Calculated properties

Mercury incorporated on the indium sublattice (HgIn) (11-fold site) in In3Pt2 [P-3m1, no. 164] (sublattice concentration 1/18) was studied in r²SCAN, where its substitution energy E_sub equals 0.8 eV.
Iridium incorporated on the cobalt sublattice (IrCo) in AlCoLa [Pbcm, no. 57] (sublattice concentration 1/8) was studied in MACE-MPA-0 (machine-learned potential), where its substitution energy E_sub equals -1.3 eV.
N substituting for O (site 6 of 6) in CaLaFeSnO6 [Pc] (1 in 24) was studied in r²SCAN (remark: not the ground state), where its substitution energy E_sub equals 4.5 eV.
Hg substituting for Zn in Ca5ZnO6 [C2/m] (1 in 4) was studied in PET-OMat-S (machine-learned potential), where its substitution energy E_sub equals 1.7 eV.
Sodium incorporated on the molybdenum sublattice (NaMo) in wolframite-type magnesium molybdate (sublattice concentration 1/4) was studied in r2SCAN+rVV10 (remark: doubtful: it includes the strain energy of another functional's geometry), where its substitution energy E_sub equals 12.1 eV.
Scandium incorporated on the yttrium sublattice (ScY) in AgYMg2 [Cmcm, no. 63] (sublattice concentration 1/8) was studied in PBEsol, where its substitution energy E_sub equals 0.4 eV.
Within r2SCAN+SOC, Sr substituting for Y in YRu2CP [C2/c] (1 in 6) (remark: doubtful: it includes the strain energy of another functional's geometry) is found to have a substitution energy E_sub of 1.6 eV.
Zinc incorporated on the aluminum sublattice (ZnAl) (site 2 of 3) in ordered In0.4Al0.6P [Cm, no. 8] (sublattice concentration 1/9) was studied in LDA (remark: doubtful: it includes the strain energy of another functional's geometry), where its substitution energy E_sub equals 1.4 eV.
Lead incorporated on the germanium sublattice (PbGe) in germanium diselenide [I-42d, no. 122] (sublattice concentration 1/10) was studied in PET-OMat-S+D3(BJ) (machine-learned potential) (remark: doubtful: it relaxed to a cell whose proportions differ from the given one's by over 8%), where its substitution energy E_sub equals 0.7 eV.
Within SG4, lead incorporated on the titanium sublattice (PbTi) in alpha2-trititanium aluminide (sublattice concentration 1/18) is found to have a substitution energy E_sub of 0.8 eV.
Ag substituting for Mg (next to 3 In, 3 Ir, 4 Mg and 1 Ni) in Mg4IrNiIn2 [P-6m2] (1 in 16) was studied in SevenNet-l3i5 (machine-learned potential), where its substitution energy E_sub equals 0.0 eV.
Within r²SCAN, P substituting for O (site 1 of 5) in Sr4Ti4O11 [Pmm2] (1 in 22) (remark: doubtful) is found to have a substitution energy E_sub of 5.8 eV.